{"formula": "metal-ferroelectric-metal stack of (111)-oriented Pca2_1 Hf0.5Zr0.5O2 and Ir(111) electrodes at zero bias", "case": "6 cation planes thick, ordered alloy, fcc Ir strained to fit the film, abrupt single-domain model, polarization counted from cubic fluorite, with 1/2 H added for each outermost cation at its top interface, at the top electrode", "xc": "RPBE on r2SCAN+rVV10 geometries", "remark": "the same calculation in r2SCAN+rVV10 missed its lab check; includes any change in the interface's bonding", "change in the electron barrier on polarization switching (pointing away from the electrode minus toward it) [eV]": 0.16}